{"formula": "Al replacing Ga near the interface between pseudomorphic Al0.25Ga0.75N and the GaN(0001) substrate", "case": "1.6 Å into GaN from interface 2, N-face GaN (000-1) / Al0.25Ga0.75N, 4-fold N coordination", "xc": "hybrid DFT (HSE06)", "remark": "one site in one model; shallow levels aren't counted", "stable charge state for E_F from E_V to E_C in GaN [e]": 0.00}
{"formula": "near-interface N vacancy in Si3N4/GaN(1-100)", "case": "within a-Si3N4, 4.1 Å beyond interface 2, first shell of 3 Si", "xc": "HISS", "remark": "one site in one model; shallow levels aren't counted", "stable charge state for E_F from E_V to E_C in GaN [e]": 1}
{"formula": "a Ga dangling bond (backed by three N) with Mg in place of the Ga near the interface of SiO2 on the polar faces of GaN", "case": "0.7 Å into the GaN from interface 1, the Ga face, (0001), of GaN against SiO2", "xc": "DFT (r2SCAN)", "remark": "one site in one model; shallow levels aren't counted", "stable charge state for E_F from E_V to E_C in GaN [e]": 0.00}